First-principles data

1. F atom transfer from adsorbed SiH3F to the Si-terminated (112) surface of tetragonal MoSi2, leaving SiH3*: r²SCAN+rVV10//rev-vdW-DF2 (remark: the same calculation in rev-vdW-DF2 missed its lab check) activation barrier from the adsorbed reactant 0.71 eV, energy of the transition state relative to the gas-phase reactant 0.41 eV
2. reaction Mo((CH3)3CN)2(N(CH3)2)2* → Mo(CH3C(CH2)(CH3)N)((CH3)3CN)(N(CH3)2)2* + H* on Mo(111): r²SCAN+rVV10//rev-vdW-DF2 (remark: the same calculation in rev-vdW-DF2 missed its lab check) activation barrier from the adsorbed reactant 0.58 eV, energy of the transition state relative to the gas-phase reactant -5.00 eV
3. reaction Ru(Me-amd)2(CO)2* → Ru(Me-amd)(CO)2* + Me-amd* on Ru(10-11), Me-amd: N,N'-dimethylacetamidinate: rev-vdW-DF2 (remark: this method missed its lab check; a lower path, on which other bonds change too, may exist) activation barrier from the adsorbed reactant 0.22 eV, energy of the transition state relative to the gas-phase reactant -5.15 eV
4. the reaction CH3CH2OH* → CH3CHOH* + H* on Ir(111) precovered with 11.6 F per nm², 1.03 nm² cell: RPBE//rev-vdW-DF2 activation barrier from the adsorbed reactant 0.72 eV, reverse activation barrier from the separately adsorbed products 0.51 eV, energy of the transition state less that on the clean surface, both relative to the gas -0.83 eV
5. H loss from cyclo[C(CH2CH3)CH2CH2CH2CH]* to the surface, giving cyclo[C(CH2CH3)CH2CH2CHCH]* + H*, on Rh(211): rev-vdW-DF2 (remark: this method missed its lab check) activation barrier from the adsorbed reactant 0.31 eV, energy of the transition state relative to the gas-phase reactant -1.72 eV
6. splitting of chemisorbed CCCC(C)O into adsorbed CCCCC and an oxygen adatom on Al-terminated θ-CuAl2(001): optB88-vdW//rev-vdW-DF2 (remark: the same calculation in rev-vdW-DF2 missed its lab check; the surface itself rearranges) activation barrier from the adsorbed reactant 0.60 eV
7. the reaction SiH2SiH2* → 2 SiH2* on Si-terminated TiSi(210) (axes b < c < a): r²SCAN+rVV10//rev-vdW-DF2 (remark: the same calculation in rev-vdW-DF2 missed its lab check; the saddle has no imaginary mode on a rigid slab) activation barrier from the adsorbed reactant 0.95 eV
8. reaction Al(acac)(CH3)* → Al(acac)* + CH3* on Al/Ni-terminated NiAl(110), acac: acetylacetonate: RPBE//rev-vdW-DF2 activation barrier from the adsorbed reactant 0.96 eV
9. the reaction CH3NH* → CH2NH* + H* on Al-terminated Al3Ta(110): optB88-vdW//rev-vdW-DF2 (remark: the same calculation in rev-vdW-DF2 missed its lab check) activation barrier from the adsorbed reactant 1.92 eV
10. elementary step AlCl3* + * → AlCl2* + Cl* on Cu(111): RPBE//rev-vdW-DF2 activation barrier from the adsorbed reactant 0.20 eV, energy of the transition state relative to the gas-phase reactant -0.06 eV